monoclinic ZrO2 (space group P21/c), Ta on Zr's site next to interstitial H, charge -1, spin 1/2, about C1 symmetry, nucleus: Ta with 1 H at 1.81 Å and 7 O at 2.07 to 2.32 Å, part of the defect and with the most spin by PBEsol on HSE06 geometries (remark: transition-metal guests' couplings missed their lab check; much of the isotropic part may be the PAW potential's error; the PAW potential made test molecules' isotropic parts too large; the orbital term is left out, and may be large; the isotropic part lacks core polarization) => isotropic ¹⁸¹Ta hyperfine coupling a -259 MHz
ZrHfO4 (space group Pc, no. 7), pair made of an interstitial H atom and a Ta-on-Hf substitution (H_i–Ta_Hf), polar orthorhombic phase, Hf and Zr in alternate (001) planes, charge -1, spin 1/2, about C1 symmetry, nucleus: Ta with 1 H at 1.82 Å and 7 O at 2.01 to 2.75 Å, part of the defect and with the most spin by DD-PBE0 on HSE06 geometries (remark: transition-metal guests' couplings missed their lab check; much of the isotropic part may be the PAW potential's error; the PAW potential made test molecules' isotropic parts too large; the orbital term is left out, and may be large; the isotropic part lacks core polarization) => isotropic ¹⁸¹Ta hyperfine coupling a -394 MHz
corundum (Al2O3), interstitial Ta atom (Ta_i), charge +1, spin 1, about S6 symmetry, nucleus: Ta with 6 O at 2.15 Å and 2 Al at 2.30 Å, part of the defect and with the most spin by HSE06 (remark: transition-metal guests' couplings missed their lab check; much of the isotropic part may be the PAW potential's error; the PAW potential made test molecules' isotropic parts too large; the orbital term is left out, and may be large; the isotropic part lacks core polarization; in a test radical the isotropic part was over 25% off the all-electron value) => isotropic ¹⁸¹Ta hyperfine coupling a -511 MHz
AlN, Ta-on-Al substitution (Ta_Al), charge -1, spin 3/2, about Cs symmetry, nucleus: Ta with 5 N at 2.08 to 2.79 Å, part of the defect and with the most spin by DD-PBE0 on HSE06 geometries (remark: transition-metal guests' couplings missed their lab check; sensitive to the k-mesh; much of the isotropic part may be the PAW potential's error; the PAW potential made test molecules' isotropic parts too large; rough, as it's sensitive to the k-mesh; the orbital term is left out, and may be large; the isotropic part lacks core polarization) => isotropic ¹⁸¹Ta hyperfine coupling a -132 MHz